First-principles data

With DFT (r2SCAN), we obtain for La4NiZn3 (No. 123) a colour CIELAB (L*) of 82, a colour CIELAB (a*) of -5, a colour CIELAB (b*) of 2 and a colour CIELAB (C*) of 5.
With DFT (r2SCAN), we obtain for CoRh4ZnGa2 (No. 123) a colour CIELAB (L*) of 79, a colour CIELAB (a*) of 1, a colour CIELAB (b*) of 1 and a colour CIELAB (C*) of 1.
Calculations on Rh6IrPd (No. 123) with DFT (r2SCAN) yield a colour CIELAB (L*) of 92, a colour CIELAB (a*) of 0.00, a colour CIELAB (b*) of 3 and a colour CIELAB (C*) of 3.
With DFT (r2SCAN), we obtain for CrPd3H (No. 221) a colour CIELAB (L*) of 73, a colour CIELAB (a*) of 5, a colour CIELAB (b*) of 1 and a colour CIELAB (C*) of 5.
With DFT (r2SCAN), we obtain for Ta6CrAl (No. 200) a colour CIELAB (L*) of 83, a colour CIELAB (a*) of 3, a colour CIELAB (b*) of 4 and a colour CIELAB (C*) of 5.
With DFT (r2SCAN), we obtain for HfIr6Ga5 (No. 71) a colour CIELAB (L*) of 75, a colour CIELAB (a*) of 1, a colour CIELAB (b*) of 5 and a colour CIELAB (C*) of 5.
Calculations on Pu2RuAg (No. 123) with DFT (r2SCAN) yield a colour CIELAB (L*) of 80, a colour CIELAB (a*) of -2, a colour CIELAB (b*) of 3 and a colour CIELAB (C*) of 4.
Calculations on SrMgAg4In2 (No. 166) with DFT (r2SCAN) yield a colour CIELAB (L*) of 82, a colour CIELAB (a*) of 11, a colour CIELAB (b*) of -2 and a colour CIELAB (C*) of 12.
With DFT (r2SCAN), we obtain for LaY2SnN (P4/mmm) a colour CIELAB (L*) of 65, a colour CIELAB (a*) of -1, a colour CIELAB (b*) of -8 and a colour CIELAB (C*) of 8.
Calculations on La2Y2Au3 (No. 199) with DFT (r2SCAN) yield a colour CIELAB (L*) of 85, a colour CIELAB (a*) of -2, a colour CIELAB (b*) of 10 and a colour CIELAB (C*) of 10.
With DFT (r2SCAN), we obtain for Sc2NiCu (No. 225) a colour CIELAB (L*) of 68, a colour CIELAB (a*) of -3, a colour CIELAB (b*) of 2 and a colour CIELAB (C*) of 4.
Calculations on LuGa (No. 63) with DFT (r2SCAN) yield a colour CIELAB (L*) of 75, a colour CIELAB (a*) of -2, a colour CIELAB (b*) of 7 and a colour CIELAB (C*) of 8.
Calculations on NbPd3 (No. 194) with DFT (r2SCAN) yield a colour CIELAB (L*) of 83, a colour CIELAB (a*) of 1, a colour CIELAB (b*) of 0.00 and a colour CIELAB (C*) of 1.
With DFT (r2SCAN), we obtain for SrCuGe (Imm2) a colour CIELAB (L*) of 75, a colour CIELAB (a*) of -1, a colour CIELAB (b*) of -3 and a colour CIELAB (C*) of 3.
With DFT (r2SCAN), we obtain for Zr2BiS (No. 160) a colour CIELAB (L*) of 79, a colour CIELAB (a*) of -1, a colour CIELAB (b*) of 5 and a colour CIELAB (C*) of 5.
With DFT (r2SCAN), we obtain for hafnium indium carbide (No. 160) a colour CIELAB (L*) of 72, a colour CIELAB (a*) of 2, a colour CIELAB (b*) of 1 and a colour CIELAB (C*) of 2.
Calculations on CuAl2-type Ta2Ni (No. 140) with DFT (r2SCAN) yield a colour CIELAB (L*) of 81, a colour CIELAB (a*) of -1, a colour CIELAB (b*) of 7 and a colour CIELAB (C*) of 7.
Calculations on Mg4Pt5In (No. 123) with DFT (r2SCAN) yield a colour CIELAB (L*) of 80, a colour CIELAB (a*) of 3, a colour CIELAB (b*) of 1 and a colour CIELAB (C*) of 4.
With DFT (r2SCAN), we obtain for La3Au4Al4 (No. 71) a colour CIELAB (L*) of 75, a colour CIELAB (a*) of 0.00, a colour CIELAB (b*) of 1 and a colour CIELAB (C*) of 1.
Calculations on tantalum diantimonide (No. 140) with DFT (r2SCAN) yield a colour CIELAB (L*) of 77, a colour CIELAB (a*) of -2, a colour CIELAB (b*) of 2 and a colour CIELAB (C*) of 2.
Calculations on HfAg3Zn12 (No. 123) with DFT (r2SCAN) yield a colour CIELAB (L*) of 87, a colour CIELAB (a*) of -1, a colour CIELAB (b*) of -1 and a colour CIELAB (C*) of 1.
Calculations on Y3RhIr2InSn2 (No. 38) with DFT (r2SCAN) yield a colour CIELAB (L*) of 74, a colour CIELAB (a*) of -3, a colour CIELAB (b*) of -2 and a colour CIELAB (C*) of 4.
With DFT (r2SCAN), we obtain for Ca2LaAg9 (No. 166) a colour CIELAB (L*) of 89, a colour CIELAB (a*) of -2, a colour CIELAB (b*) of 11 and a colour CIELAB (C*) of 12.
Calculations on Ca3Pd2Ag (No. 65) with DFT (r2SCAN) yield a colour CIELAB (L*) of 87, a colour CIELAB (a*) of 1, a colour CIELAB (b*) of 16 and a colour CIELAB (C*) of 16.
With DFT (r2SCAN), we obtain for Th2NiB10 (Pbam) a colour CIELAB (L*) of 66, a colour CIELAB (a*) of 12, a colour CIELAB (b*) of 1 and a colour CIELAB (C*) of 12.
Calculations on B1 holmium monoantimonide with r2SCAN+rVV10 yield a colour CIELAB (L*) of 68, a colour CIELAB (a*) of 0.00, a colour CIELAB (b*) of 1 and a colour CIELAB (C*) of 1.
Calculations on Hf4NbRu5 (No. 123) with DFT (r2SCAN) yield a colour CIELAB (L*) of 77, a colour CIELAB (a*) of 0.00, a colour CIELAB (b*) of 2 and a colour CIELAB (C*) of 2.
With DFT (r2SCAN), we obtain for La2PdCu4Ga3 (No. 115) a colour CIELAB (L*) of 80, a colour CIELAB (a*) of 5, a colour CIELAB (b*) of 6 and a colour CIELAB (C*) of 8.
With DFT (r2SCAN), we obtain for NaAu2Ga4 (Pnma) a colour CIELAB (L*) of 84, a colour CIELAB (a*) of 2, a colour CIELAB (b*) of 1 and a colour CIELAB (C*) of 2.
With DFT (r2SCAN), we obtain for ZrPdAgZn (No. 216) a colour CIELAB (L*) of 72, a colour CIELAB (a*) of -4, a colour CIELAB (b*) of 6 and a colour CIELAB (C*) of 7.
Calculations on Y2ScAl (Imm2) with DFT (r2SCAN) yield a colour CIELAB (L*) of 78, a colour CIELAB (a*) of -1, a colour CIELAB (b*) of 1 and a colour CIELAB (C*) of 1.
With DFT (r2SCAN), we obtain for Mg2Pd6B (No. 225) a colour CIELAB (L*) of 83, a colour CIELAB (a*) of -2, a colour CIELAB (b*) of 2 and a colour CIELAB (C*) of 3.